Q: What does PBEsol give for Mn₃CuPtNi₇ (Pmmm, no. 47)?
A: The magnetic moment per atom is 1.12 μB/atom.

Q: What does PBEsol give for ZnNi₃S₄ (P4̄3m, no. 215) (remark: without LO-TO splitting)?
A: The highest Γ-point phonon frequency is 337 cm-1.

Q: What does PBEsol give for In₄Ga₃P₃As₄ (R3m, no. 160) (at p = 4.5 GPa)?
A: The computed E_gap is 0.17 eV.

Q: What does MACE-MPA-0 (machine-learned potential) give for MgSn5Te6 (C2/m)?
A: The lowest optical-branch frequency at the BZ center (negative for an imaginary mode) is 24.62 cm-1.

Task: estimate the r2SCAN result for HfFe₂Al (Fm3̄m, no. 225) (under uniaxial strain of +2% in the [110] direction).
Answer: DOS near E_F (about ±0.2 eV) 0.980 states/eV per atom, ⟨v_F⟩ 2.386 10⁵ m/s, spin polarisation near the Fermi level -46.56 %, maximum local spin moment 2.336 Bohr magnetons, E(ε) − E(0) -2.863 meV/atom and uniaxial stress (+ tensile, − compressive) -0.112 GPa

Q: What does PBEsol give for Mn₅Sn₆ (Immm, no. 71) (at the lattice parameters of Mn₅Ga₆)?
A: The mean distance to the closest neighbouring atom is 2.503 Å and the average Sn-site bond length (first coordination sphere) is 2.665 Å.

Task: estimate the PBEsol result for Fe5Co2Ni5 (C2/m).
Answer: DOS near E_F (about ±0.4 eV) 0.980 states/eV per atom, spin polarisation near the Fermi level -43.55 % and maximum local spin moment 2.664 Bohr magnetons

Task: estimate the HLE17 result for NaSc₂SbO₆ (R3, no. 146).
Answer: computed minimum direct band gap 3.891 eV